First-principles data

| compound | symmetry | system | method | remark | result |
|---|---|---|---|---|---|
| a-In-Ga-Zn-O (In:Ga:Zn = 2:3:1) containing an Cl_i defect | - | charge -1, as a chloride ion, with Cl bonded to In at 2.45 Å, Ga at 2.68 Å, In at 2.89 Å | r2SCAN meta-GGA | a learned potential made the glass | highest harmonic LVM wavenumber of the defect in a rigid host 268 cm⁻¹; Bader charge of that Cl -0.67 e |
| gas-phase dissociation Ta(vinyl)Cl4 → TaCl4 + C2H3 | - | - | r2SCAN-D4//ωB97X-D3(BJ) | not checked against measurements | BDE at 0 K 2.64 eV |
| HfC | Fm-3m | coherent twin boundary through the anions on (111) | r2SCAN meta-GGA | rough | dilatation normal to the fault plane 0.20 Å |
| a-In-Ga-Zn-O (In:Ga:Zn = 1:1:2) containing an O_i defect | - | at a site where it rests at charge 0 as a peroxide ion, with O bonded to Ga at 1.89 Å, Ga at 1.97 Å, and O bonded to Zn at 2.10 Å, In at 2.14 Å, Fermi level at the conduction band minimum, against ½O2 | HSE06 hybrid DFT | a learned potential made the glass; not checked against measurements, and a related check on crystals missed; one site in one model | E_form, charge state 0 1.07 eV |
| the gas-phase dissociation ScCp3 → ScCp2 + Cp | - | - | PBE0-D3(BJ)//ωB97X-D3(BJ) | not checked against measurements | BDE at 0 K 2.91 eV |
| SiC | No. 186 | substitutional In on the Si site at the C core of the basal 30° Shockley partial dislocation, 4H polytype, Burgers vector 1/3⟨1-100⟩, line along ⟨11-20⟩, glide plane (0001), core structure: glide set, with its core atoms paired along the line, one defect per 12.3 Å of line | HSE06 on r2SCAN geometries | the same calculation in r2SCAN missed its lab check in Si | segregation energy to the dislocation for charge state -1, sign chosen so that positive means attraction 0.92 eV; segregation energy to the dislocation for charge state 0, sign chosen so that positive means attraction 1.57 eV |
| Ni(dmap) adsorbed on Ni-terminated δ-Ni2Si(100) (axes b < a < c) | - | dmap: 1-dimethylamino-2-propoxide | optB88-vdW//rev-vdW-DF2 | the same calculation in rev-vdW-DF2 missed its lab check | E_form (ref. Ni(s), CH₄(g), H₂O(g), NH₃(g), H₂(g)) 2.53 eV |
| complexation equilibrium [Y(HO₂)(H₂O)₆]²⁺ + HO₂⁻ ⇌ [Y(HO₂)₂(H₂O)₅]⁺ + H₂O in water | - | ligand, in any protonation state: peroxide | PBE0-D3(BJ)/SMD//B3LYP-D4 with no outer waters | the same calculation in ωB97M-V/SMD missed its lab check; the method's mean absolute error on like measurements is 8.8 log units | log K for binding at 25 °C 9.3 |
| a-In-Ga-Zn-O (In:Ga:Zn = 1:3:6) containing an O_i defect | - | at a site where it rests at charge 0 as a peroxide ion, with O bonded to Ga at 1.92 Å, Zn at 2.23 Å, and O bonded to Ga at 1.92 Å, Ga at 1.94 Å, Fermi level at the conduction band minimum, against ½O2 | r2SCAN meta-GGA | a learned potential made the glass; not checked against measurements, and a related check on crystals missed; one site in one model | E_form, charge state 0 1.00 eV; E_form, charge state -2 -1.19 eV |
| gaseous InMe(OMe)⁺ | - | cation of: methoxo(methyl)indium | ωB97M-V//ωB97X-D3(BJ) | - | spin multiplicity of the ground state 1 |
| CoSi₂ | No. 225 | isolated [100] nanowire with a diameter of 1.04 nm, made, 36 atoms/cell, cell formula Co₁₂Si₂₄ | RPBE on rescaled r2SCAN geometries | - | density of states at the Fermi level 0.446 states/(eV atom) |
| InGaZnO₄ (amorphous, quench rate = 270 K/ps) | - | In atom (bonded to 5 O; 2.18 Å from the defect) at an O vacancy (charge +2; the missing O was bonded to 2 In and 2 Zn; nearest metals In at 2.2 Å, In at 2.4 Å, Zn at 2.7 Å, Zn at 2.9 Å and Zn at 3.1 Å) | HSE06 on r2SCAN geometries | such values missed their lab check, which had only other elements; a learned potential made the glass | ¹¹⁵In nuclear quadrupole coupling constant (C_Q) 170 MHz |
| α-cristobalite SiO₂(101) surface with 4.9 OCH₃/nm² | - | band of the O-C stretch of CH3 bonded to O (mixed with the Si-O stretch of O bonded to C and Si; skeletal bend at Si bonded to four O; 8 modes per cell), 1.6 nm² surface cell | GGA-PBEsol | such values missed their lab check in r2SCAN+rVV10 | mean harmonic wavenumber weighted by IR intensity 1121 cm⁻¹ |
| the reaction CH3N(CH)CH2CN(CH2)CH3* → CH3N(CH)CH2CN(CH)CH3* + H* on Co(0001) | - | - | RPBE//rev-vdW-DF2 | not checked against measurements | reaction energy with each species adsorbed separately -0.16 eV |
| amorphous In-Ga-Zn oxide (In:Ga:Zn = 2:1:3) | - | H atom (of a hydroxyl; nearest O at 0.979 and 1.95 Å; its O has Zn at 2.01 Å (which has 4 O), Zn at 2.02 Å (4 O), Zn at 2.04 Å (4 O)) at interstitial H (charge +1; as a hydroxyl; nearest metals Zn at 2.5 Å, Zn at 2.5 Å, In at 2.7 Å, Zn at 2.7 Å and In at 3.0 Å) | HSE06 on r2SCAN geometries | such values missed their lab check, which had only other elements; a learned potential made the glass | ²H quadrupole coupling constant C_Q 0.253 MHz; asymmetry parameter of the nuclear quadrupole interaction 0.02 |
| polar orthorhombic (Pca21) ZrO2 with Y on 6.25% of the cation sites and compensating vacancies on 1.56% of the O sites | - | (001) film at +1% biaxial strain, one quasi-random Zr30Y2O63 cell, single domain, axis 1 the long one and 3 along the polarization as counted from fluorite | r2SCAN+rVV10 | not checked against measurements | effective piezoelectric coefficient d33,f of a clamped film along the film normal -5.09 pm/V |